Simulation summary

1. HfSb₂ (No. 140), substitutional Zr impurity at the Hf site (Zr_Hf), 1 in every 8 substituted: DFT-HSE06 substitution energy -0.46 eV
2. Zr₂VSe₆ (No. 148), atomically thin sheet, 2L: HISS net moment 0.11 μB/atom
3. Ca2BiI (R-3m), neutral I vacancy, 28-atom cell: DFT-PBEsol net spin moment of the cell 1 μB, largest spin moment on one atom 0.010 μB
4. SrAuSbTe₃ (No. 11): DFT-r2SCAN energy of formation -0.67 eV/atom
5. purple plague (AuAl₂), substitutional Sn impurity at the Au site (Sn_Au), 1 in every 16 substituted: r2SCAN+rVV10 (remark: doubtful) substitution energy 1.64 eV
6. BaUO₄ (No. 57), substitutional Pb impurity at the Ba site (Pb_Ba), 1 in every 4 substituted: DFT-HSE06 computed widest gap near the Fermi level 3.889 eV, computed gap between filled and empty levels 3.889 eV
7. (100) Mn₂Ga₅ surface (No. 127), 8.7 Å thick layer: DFT-PBEsol net moment 0.67 μB/atom
8. Ge4Si11C (Pm): DFT-PBEsol density of states within about 0.4 eV of the Fermi level 0.090 states/eV per atom
9. Zr2Ta2MoC5 (Cm), P substituting for C (next to 6 Ta), 1 in 15: OFR2 density of states within about 0.4 eV of the Fermi level 0.356 states/eV per atom
10. (010) HgTl₂SnI₄ surface (No. 12), 7.0 Å thick layer: DFT-r2SCAN electron affinity 3.84 eV
11. (101̄0) Ra₂SrPo₃ surface (No. 164), 4.4 Å thick layer: HISS computed band gap 0.75 eV
12. Ti₂W₂CoPt₃Si₈ (No. 12): DFT-r2SCAN density of states within about 0.4 eV of the Fermi level 0.425 states/eV per atom
13. MgLa₂MnO₆ (No. 148): TPSSh computed widest gap near the Fermi level 3.517 eV, computed gap between filled and empty levels 3.517 eV, largest spin moment on one atom 2.767 μB
14. RuTlOCl₄, atomically thin sheet: DFT (LDA) work function 6.65 eV
15. V₂WSi₃Ge₃ (No. 5): DFT-r2SCAN density of states within about 0.4 eV of the Fermi level 0.410 states/eV per atom, energy of mixing from V2WSi6 and V2WGe6 in the C222 structure 35.53 meV/atom
16. AgZn₂GaSe₄ (No. 6), substitutional S impurity at the Se site (S_Se) (next to 1 Ga and 3 Zn), 1 in every 16 substituted: DFT (LDA) computed gap between filled and empty levels 0.000 eV
17. ScZrZn₃ (No. 63): DFT-PBEsol (remark: without LO-TO splitting) top optical phonon 252 cm-1
18. (101̄0) Hf₂Co₃Al surface (No. 194), 4.3 Å thick layer: DFT-HSE06 (remark: doubtful: it includes the strain energy of another functional's geometry) surface energy 2.46 J/m2
19. Ca₂CoMoO₆ (No. 87): PBEsol+DMFT largest lasting moment of a d shell in the paramagnet 2.774 μB, largest instantaneous moment of a d shell 2.826 μB
20. (101̄1) Co₄Pd surface (No. 166), 4.4 Å thick layer: optPBE-vdW net moment 1.50 μB/atom
21. Ca₆NiAs₂ (No. 189): DFT-r2SCAN lattice constant a 7.904 Å, lattice constant c 4.414 Å, density 3.122 g/cm³, mean distance to the nearest neighbour 3.073 Å, shortest distance between two atoms 2.977 Å
22. InBiS (No. 12), atomically thin sheet, 2L: rVV10 electron affinity 4.24 eV
23. Bi₂Sb₂S₃Te₃ (No. 6): PET-OMat-S+D3(BJ) (machine-learned potential) lowest optical phonon at the zone centre (negative if imaginary) 37.95 cm⁻¹
24. NbTi₂Si₂C₅ (No. 156), substitutional B impurity at the C site (B_C) (next to 3 Si and 1 Ti), 1 in every 15 substituted: DFT-HSE06 substitution energy 0.61 eV